First-principles data

At the HSE06 level, the (110) surface of AlNbO4 [I41md] (9.1 Å film) shows a conduction band minimum below the vacuum level of 4.64 eV.
According to rVV10, a neutral copper vacancy (V_Cu) in Cu2 O5 Sc2 Se2 Sr3 [I4/mmm] (relative to the pure elements, supercell of 28 atoms) (remark: doubtful: it includes the strain energy of another functional's geometry) has a ΔE_f of -0.08 eV.
At the LDA level, the Al3 Ga1 N2 P2(010) surface [Cm] (film thickness 6.9 Å) shows a conduction band minimum below the vacuum level of 3.86 eV.
At the rev-vdW-DF2 level, an ultrathin sheet of O2 Pb1 S2 Sr1 Zn2 [P3m1] (1 ML) (remark: doubtful) shows a conduction band minimum below the vacuum level of 6.18 eV.